Within r2SCAN meta-GGA, lithium tungsten oxide-IV (space group C2/c) is found to have a ΔE(VB1–VB2) of 0.09 eV. CdGe2O5 (space group P-1) was studied in r2SCAN meta-GGA, where its ΔE(VB1–VB2) equals 0.08 eV. Ba3NBr3 (space group C2/m) was studied in r²SCAN+rVV10, where its ΔE(VB1–VB2) equals 0.00 eV. Sr2PdPtO6 (space group R-3) was studied in r2SCAN meta-GGA, where its ΔE(VB1–VB2) equals 0.17 eV.